Calculations on YAu2Ge2 (yttrium gold germanide) (space group I4/mmm) (under 9 GPa pressure) with PET-OMat-S (machine-learned potential) yield a lowest optical phonon at the zone centre (negative if imaginary) of 40.07 cm⁻¹.